DFT results

the reaction Ru(acac)2(CO)2(g) → Ru(s) + 6 CH2CO(g) + H2(g) (acac: acetylacetonate) was studied in optB88-vdW//rev-vdW-DF2 (remark: this method missed its lab check, putting depositions too far uphill), where its electronic reaction energy equals 8.90 eV, its reaction free energy with each gas at 1 bar (200 °C) equals 3.34 eV, its reaction free energy with each gas at 1 bar (300 °C) equals 2.35 eV and its reaction free energy with each gas at 1 bar (400 °C) equals 1.37 eV.
Within RPBE//rev-vdW-DF2, the reaction Ni(Me-amd)2(g) → Ni(s) + 2 CH3CHNCH3(g) + 2 HCN(g) + H2(g) (Me-amd: N,N'-dimethylacetamidinate) (remark: this method missed its lab check, putting depositions too far uphill) is found to have an electronic reaction energy of 1.92 eV, a reaction free energy with each gas at 1 bar (200 °C) of -1.40 eV, a reaction free energy with each gas at 1 bar (300 °C) of -2.00 eV and a reaction free energy with each gas at 1 bar (400 °C) of -2.59 eV.